Task: estimate the PBEsol on HSE06 geometries result for the complex formed by a magnesium-for-hafnium substitution and a fluorine-for-oxygen substitution (Mg_Hf–F_O) in ordered Hf0.5Zr0.5O2 (Pc, no. 7) (polar orthorhombic phase, Hf and Zr in alternate (001) planes, charge 0, spin 1/2, on the O site with 1 Hf and 2 Zr at a mean 2.11 Å, about C1 symmetry, nucleus: O with 2 Hf at 2.02 to 2.21 Å and 1 Zr at 2.17 Å, 2.6 Å from the atom with the most spin) (remark: this charge is never the stable one).
Answer: isotropic ¹⁷O HFCC -9.90 MHz, A_dip(¹⁷O) (A∥ = A_iso + 2A_dip) -18.0 MHz, nuclear quadrupole coupling constant of ¹⁷O 1.67 MHz and spin density integrated over the atom's Voronoi cell 0.114 electrons

Q: What does PBEsol on HSE06 geometries give for the complex formed by a titanium-for-hafnium substitution and a silicon-for-hafnium substitution (Ti_Hf–Si_Hf) in monoclinic HfO2 (P21/c, no. 14) (charge -1, spin 1/2, about C1 symmetry, nucleus: O with 1 Ti at 2.01 Å and 2 Hf at 2.06 to 2.10 Å, 2.01 Å from the atom with the most spin)?
A: The isotropic ¹⁷O HFCC is 5.01 MHz, the A_dip(¹⁷O) (A∥ = A_iso + 2A_dip) is -2.13 MHz, the nuclear quadrupole coupling constant of ¹⁷O is -1.10 MHz and the spin density integrated over the atom's Voronoi cell is 0.011 electrons.